Computed values

crystal & symmetry & case & theory & remark & result \\
\hline
Mg2Ti2AlB10 & P6/mmm & - & phonons alone in r2SCAN, at 300 K & - & electron MFP at 300 K from r²SCAN 41.1 nm \\
Na₅Sb₄ & I4/mmm, #139 & - & r2SCAN+rVV10 & - & net spin moment 0.00 Bohr magnetons per atom \\
Lu3SnC & Pm-3m & - & GGA-PBEsol & - & intrinsic (phonon-limited) resistivity along the easy transport direction at 300 K 25.85 uOhm cm; electrical resistivity anisotropy ratio (max/min) 1.00; 300 K nanowire resistivity for a square cross section 8 nm on a side 58.5 uOhm cm \\
ZnSrAs₂ & Imm2, #44 & - & r2SCAN+rVV10 & - & computed electronic band gap 0.00 eV \\
Nb₅B₈Cl₂ & P-3m1, #164 & - & r2SCAN+rVV10 & - & average volume per atom 11.2 A^3/atom \\
antimony selenide iodide & P3m1, #156 & - & r²SCAN & - & ε_inf 11.26 \\
Tl₅Cs₃ & C2/c, #15 & - & r2SCAN+rVV10 & - & E_f -0.16 eV/atom \\
Sr₂SiSe₃S & P2₁, #4 & - & r²SCAN & - & ρ_calc 4.13 g/cm3; energy above the convex hull of competing phases 5 meV atom⁻¹; cohesive energy per atom 4.35 eV/atom \\
wurtzite magnesium telluride & P6₃mc, #186 & - & r²SCAN & - & r2SCAN electronic dielectric constant 4.95 \\
SrH2 & Fm-3m & temperature: 300 & Boltzmann equation in r2SCAN & - & average lattice thermal conductivity at 300 K (r2SCAN) 17.1 W/mK; lattice thermal conductivity along the least conductive direction at 300 K (BTE, r2SCAN) 17.06 W/mK; r2SCAN Boltzmann-transport lattice thermal conductivity anisotropy (highest/lowest direction) at 300 K 1.00; average relative linewidth ⟨Γ/ω⟩ at 300 K from the r2SCAN phonon Boltzmann equation 2.7 %; relative coherence contribution to the lattice thermal conductivity at 300 K (BTE, r2SCAN) 1 % \\
PdGeS₃ & Pmma, #51 & - & r²SCAN & - & conduction-band effective mass 0.42 m₀ \\
AlBeF₅ & Cc, #9 & - & r2SCAN+rVV10 & without LO-TO splitting & highest optical phonon frequency at Γ 863 cm-1 \\